First-principles data

AlH(CH3)2F* → AlH(CH3)F* + CH3* on Al-terminated Al3Ti(110) was studied in harmonic transition-state theory on optB88-vdW//rev-vdW-DF2 (remark: the same calculation in rev-vdW-DF2 missed its lab check on barriers), where its log10 of the forward rate constant in s⁻¹ at 200 °C equals 7.3, its log10 of the forward rate constant in s⁻¹ at 300 °C equals 8.0, its log10 of the forward rate constant in s⁻¹ at 400 °C equals 8.4 and its log10 kb (s⁻¹ per site, unit coverages) at 300 °C equals 8.4.